{"compound": "LuCo3O6", "space_group": "Cmcm", "system": "temperature: 300", "method": "r²SCAN", "highest principal lattice thermal conductivity (LTC) at 300 K from an r2SCAN phonon BTE calculation [W m⁻¹ K⁻¹]": 47.93, "average LTC at 300 K excluding isotope scattering, from r2SCAN Boltzmann transport calculations [W m⁻¹ K⁻¹]": 34.01, "four-phonon (4ph) share of scattering among the phonons responsible for heat transport at 300 K from the Peierls–Boltzmann equation in r2SCAN [%]": 2, "Λ_50 at 300 K (phonon BTE, r2SCAN) [nm]": 40.1}
{"compound": "BaSrS2", "space_group": "R-3m", "method": "r²SCAN", "r2SCAN high-frequency relative permittivity": 4.37}
{"compound": "Cs2Ag2TiS4", "space_group": "P42/mcm", "method": "r²SCAN+rVV10", "r2SCAN BTE phonon thermal conductivity κ_ph in the direction of poorest heat conduction at 300 K [W m⁻¹ K⁻¹]": 0.72, "proportion of κ_lat due to interband phonon tunnelling at 300 K (r2SCAN with vdW interactions) [%]": 10, "r2SCAN+vdW average phonon linewidth-to-frequency ratio at 300 K [%]": 3.9, "r2SCAN Boltzmann-transport lattice thermal conductivity anisotropy (highest/lowest direction) at 300 K": 1.52, "Λ_50 at 300 K (phonon BTE, r2SCAN) [nm]": 20.2, "average LTC at 300 K excluding isotope scattering, from r2SCAN Boltzmann transport calculations [W m⁻¹ K⁻¹]": 0.97}
{"compound": "CdIBr", "space_group": "Pmmn, no. 59", "method": "HSE", "calculated band-gap energy [eV]": 2.80}
{"compound": "Cs2CaCl4 (cesium calcium chloride)", "space_group": "I4/mmm, no. 139", "method": "r²SCAN+rVV10", "magnetic moment [Bohr magnetons per atom]": 0.00}
{"compound": "Heusler InAg2Y", "method": "GGA-PBEsol", "resistivity ρ at 300 K [μΩ cm]": 20.4}
{"compound": "Rb2OTe", "space_group": "Cmc21, no. 36", "method": "r²SCAN", "average volume per atom [Å3/atom]": 31.9}
{"compound": "SiICl", "space_group": "P21/m, no. 11", "method": "HSE", "calculated band-gap energy [eV]": 1.99}
{"compound": "HoPS4", "space_group": "I41/acd, no. 142", "system": "temperature: 300", "method": "r²SCAN+rVV10", "highest principal lattice thermal conductivity (LTC) at 300 K from an r2SCAN phonon BTE calculation [W m⁻¹ K⁻¹]": 1.76, "average LTC at 300 K excluding isotope scattering, from r2SCAN Boltzmann transport calculations [W m⁻¹ K⁻¹]": 1.61, "four-phonon (4ph) share of scattering among the phonons responsible for heat transport at 300 K from the Peierls–Boltzmann equation in r2SCAN [%]": 7, "Λ_50 at 300 K (phonon BTE, r2SCAN) [nm]": 59.2}
{"compound": "KSbS2", "space_group": "C2/c, no. 15", "method": "vdW-DF-cx", "theoretical density [g/cm^3]": 3.26, "expt.": "density = 3.19 g/cm³ (direct density measurement)"}
{"compound": "ThRh2Ge2 (thorium rhodium germanide)", "space_group": "I4/mmm, no. 139", "method": "GGA-PBEsol", "square-wire resistivity ρ (w = 8 nm, T = 300 K) [μΩ cm]": 26.7}
{"compound": "RbMn2AuAs2", "space_group": "I4/mmm", "method": "HSE", "calculated band-gap energy [eV]": 1.24}